Crystal, Space group, System, Functional, Remark, Result
Fe4ScP2, "P4_2/mnm, #136", -, HSE06, -, DOS near E_F (about ±0.4 eV) 0.297 states/eV per atom; near-E_F spin polarization -44.79 %; largest local spin magnetic moment μ_spin 2.740 μ_B
Fe2RuSr3O9, "P-3m1, #164", "cobalt substituting for iron, 1 in 6", PBEsol, -, DOS near E_F (about ±0.4 eV) 0.424 states/eV per atom; near-E_F spin polarization 22.47 %; total spin magnetic moment of the cell 27.39 μ_B; largest local spin magnetic moment μ_spin 2.909 μ_B
Rh11PtCr4, "I4/mmm, #139", -, r²SCAN, -, DOS near E_F (about ±0.4 eV) 1.008 states/eV per atom; near-E_F spin polarization 25.29 %; largest local spin magnetic moment μ_spin 2.835 μ_B
B2 AlRu, "Pm-3m, #221", "lead substituting for ruthenium, 1 in 16", HSE06, -, substitution energy E_sub 1.30 eV
ordered Ta0.5Nb0.5Ru2Rh, "Pmm2, #25", -, PBEsol+DMFT, -, largest long-lived d-shell local moment in the paramagnetic state 0.179 μ_B; max. d-shell μ_inst 1.701 μ_B
TaFeMn2O6, "R3, #146", -, r²SCAN, -, largest local spin magnetic moment μ_spin 4.282 μ_B
Y2C electride, R-3m, -, r²SCAN, -, DOS near E_F (about ±0.2 eV) 0.760 states/eV per atom; average Fermi velocity 2.259 10⁵ m/s
(110)-oriented InLaOSe2 surface, "Aem2, #39", 7.9 Å film, HISS, -, calculated energy gap 2.65 eV
Mo2TiS5Se, -, "arsenic substituting for sulfur (site 1 of 5) in a sheet, 1 in 15", r²SCAN, -, cell length a 3.257 angstrom; cell length b 16.99 angstrom; distance between the outermost atomic planes 3.359 angstrom; mean distance between the dopant and its 3 nearest neighbours 2.551 angstrom; change in the in-plane area per atom 0.200 %
(100)-oriented CdSbP surface, "C2, #5", 8.8 Å film, LDA, doubtful: it includes the strain energy of another functional's geometry, γ_surf 0.58 J/m2
Al2AsSb, Pmc21, "(010) surface, 7.2 Å film", r2SCAN+D3(BJ), -, ionization potential 4.99 eV
ZnTeMoO6, "P2_12_12, #18", "free-standing 2D crystal, 1 layer", TM, doubtful: it includes the strain energy of another functional's geometry, formation enthalpy -1.56 eV atom⁻¹
(110)-oriented NiCo3Mn4 surface, "P4/mmm, #123", 10.0 Å film, MACE-MPA-0 (machine-learned potential), -, γ_surf 1.99 J/m2
Ti5Ru6As, Immm, -, r2SCAN+D3(BJ), -, formation enthalpy -0.78 eV atom⁻¹
Cd2RuC6N6, "P-31m, #162", "gallium substituting for cadmium, 1 in 6", PBEsol, -, calculated largest E_g near the Fermi energy 2.236 eV; calculated HOMO-LUMO energy gap ΔE_HL 0.068 eV
TaVGe, Pnma, "(010) surface, 6.8 Å film", PBEsol, -, electron work function 4.23 eV
Zn2BaSiGeO7, "P2_1/m, #11", -, LDA, doubtful: it includes the strain energy of another functional's geometry, formation enthalpy -2.45 eV atom⁻¹
CaSiN2, "I-42d, #122", "antimony substituting for silicon, 1 in 16", OFR2, doubtful: it includes the strain energy of another functional's geometry, substitution energy E_sub 5.88 eV
(110)-oriented Ga2Au8Sb surface, "C2/m, #12", 11.2 Å film, r²SCAN, "doubtful: the cells may differ in a second way, such as a distortion that only some of them made, so their differences needn't come from the stated change", electron work function 4.74 eV
ordered CdS0.75Te0.25, "Cm, #8", -, LAK, -, conduction-band effective mass 0.16 m_e
Al3Cu3NbTa, "P4mm, #99", "lithium substituting for copper (next to 2 Al, 6 Cu, 2 Nb and 2 Ta), 1 in 12", PBEsol, -, substitution energy E_sub 0.65 eV
(100)-oriented Pd2NpSi2 surface, "I4/mmm, #139", 6.0 Å film, rVV10, not the ground state, electron work function 4.22 eV
CrIr2, Cmcm, "(001) surface, 8.5 Å film", HSE06, -, DOS near E_F (about ±0.2 eV) 0.785 states/eV per atom
KCsS, "P4/nmm, #129", -, PBEsol, -, min. optical phonon freq. at Γ (imag. as negative) 44.20 cm⁻¹